Simulation summary

At the r2SCAN level, MgSiAsP (#9) (temperature: 300) shows a r2SCAN Boltzmann-transport lattice thermal conductivity κ_l along the best-conducting direction at room temperature of 21.45 W/mK, an isotope-pure κ_ph at room temperature, averaged over directions (BTE, r2SCAN) of 19.14 W/mK, a fractional four-phonon contribution to the inverse lifetime of heat-carrying phonons at room temperature from Boltzmann transport theory at the r2SCAN level of 6.3 %, a MFP below which phonons contribute 50% of κ_lat at room temperature (r²SCAN, BTE) of 229.4 nm, a lattice contribution to the thermal conductivity along a at room temperature (Boltzmann transport, r2SCAN functional) of 18.39 W/mK and a lattice thermal conductivity along the b axis at room temperature (BTE, r2SCAN) of 17.92 W/mK.

According to r2SCAN, Mg3MoO6 (#146) has a r2SCAN Boltzmann-transport lattice thermal conductivity κ_l along the best-conducting direction at room temperature of 6.74 W/mK.

At the r2SCAN+rVV10 level, zinc cyanamide (#122) shows a r2SCAN Boltzmann-transport lattice thermal conductivity κ_l along the best-conducting direction at room temperature of 6.23 W/mK.

At the r2SCAN level, BeGeSbP (#9) shows a r2SCAN Boltzmann-transport lattice thermal conductivity κ_l along the best-conducting direction at room temperature of 33.76 W/mK.

According to r2SCAN, ZnInAsSe (#160) has a r2SCAN Boltzmann-transport lattice thermal conductivity κ_l along the best-conducting direction at room temperature of 9.24 W/mK.

According to r2SCAN+rVV10, HgCd7Te8 (F-43m) has a r2SCAN Boltzmann-transport lattice thermal conductivity κ_l along the best-conducting direction at room temperature of 1.79 W/mK.

According to r2SCAN, ZnIn2SnO6 (#73) (temperature: 300) has a r2SCAN Boltzmann-transport lattice thermal conductivity κ_l along the best-conducting direction at room temperature of 5.45 W/mK, an isotope-pure κ_ph at room temperature, averaged over directions (BTE, r2SCAN) of 5.40 W/mK, a fractional four-phonon contribution to the inverse lifetime of heat-carrying phonons at room temperature from Boltzmann transport theory at the r2SCAN level of 8.0 %, a MFP below which phonons contribute 50% of κ_lat at room temperature (r²SCAN, BTE) of 64.3 nm, a lattice contribution to the thermal conductivity along a at room temperature (Boltzmann transport, r2SCAN functional) of 5.34 W/mK and a lattice thermal conductivity along the b axis at room temperature (BTE, r2SCAN) of 5.35 W/mK.

At the r2SCAN level, lithium calcium germanate (#121) shows a r2SCAN Boltzmann-transport lattice thermal conductivity κ_l along the best-conducting direction at room temperature of 8.77 W/mK.

According to r2SCAN+rVV10, NaLiZnS2 (#156) has a r2SCAN Boltzmann-transport lattice thermal conductivity κ_l along the best-conducting direction at room temperature of 4.46 W/mK and a r²SCAN+vdW ratio κ_ph(50 nm grains)/κ_ph(bulk) at room temperature of 62.8 %.

At the r2SCAN level, Ti6Ga2O (#225) shows a r2SCAN Boltzmann-transport lattice thermal conductivity κ_l along the best-conducting direction at room temperature of 12.89 W/mK and a lattice thermal conductivity enhancement on isotopic purification at room temperature (r2SCAN) of 3.58 %.

At the r2SCAN level, monoclinic HfO2 (P21/c) shows a r2SCAN Boltzmann-transport lattice thermal conductivity κ_l along the best-conducting direction at room temperature of 13.86 W/mK.

At the r2SCAN level, CaSiTeO6 (P312) shows a r2SCAN Boltzmann-transport lattice thermal conductivity κ_l along the best-conducting direction at room temperature of 17.35 W/mK.